stepped Si(001)-(2×1) with nonrebonded SB steps, H-terminated except at the reaction site, reaction SiH3Cl(g) → SiH3* + Cl* (dissociative adsorption) at two neighbouring atoms of a step's edge (bare Si and bare Si), surface cell area 4.73 nm²
functional: transition-state theory on r2SCAN+rVV10
remark: this method missed its lab check on barriers; a spin crossing wasn't calculated
log10(rate/s⁻¹) per free site from the gas at 1 Torr, 400 °C: 0.7
log10(rate/s⁻¹) per free site from the gas at 1 Torr, 600 °C: 1.0
log10(rate/s⁻¹) per free site from the gas at 1 Torr, 800 °C: 1.3
log10(rate/s⁻¹) per free site from the gas at 1 Torr, 1000 °C: 1.4
log10 of the surface reaction rate constant in s⁻¹, starting from the adsorbed state, at 400 °C: 9.0
log10 of the surface reaction rate constant in s⁻¹, starting from the adsorbed state, at 600 °C: 9.6

SiO2(0001) (α-quartz) with a surface hydroxyl density of 9.7 nm⁻² in the form of geminal silanols, etch step (*O)Si(OH)3 + HCOOH(g) → *OH + Si(OCHO)(OH)3(g) (HCOOH breaking the last Si-O back bond; once the site has reacted with 1 H2O), surface unit cell of 1.44 nm²
functional: transition-state theory on rev-vdW-DF2//r2SCAN+rVV10
remark: r2SCAN+rVV10 missed its lab check on barriers
log10(rate/s⁻¹) per free site, from the gas at 1 Torr and 25 °C: -27.8
log10(rate/s⁻¹) per free site, from the gas at 1 Torr and 250 °C: -16.1
log10(rate/s⁻¹) per free site, from the gas at 1 Torr and 600 °C: -9.7
log10 of the surface reaction rate constant in s⁻¹ at 25 °C, from the adsorbed state: -27.7
log10 of the surface reaction rate constant in s⁻¹ at 250 °C, from the adsorbed state: -11.1
log10 of the surface reaction rate constant in s⁻¹ at 600 °C, from the adsorbed state: -2.2